Simulation summary

Calculations on LuGaF6 [R-3] with PBEsol yield an elastic constant C33 of 63.62 GPa, an elastic constant C44 of 33.35 GPa, a longitudinal speed of sound in a polycrystal of 2.939 km/s, a transverse speed of sound in a polycrystal of 2.184 km/s and an elastic Debye temperature of 283.1 K. Calculations on BaScRhO6 [P-31c] (-3% biaxial strain in the (0001) plane) with PBEsol (remark: doubtful) yield a volume of 15.0 Å³/atom.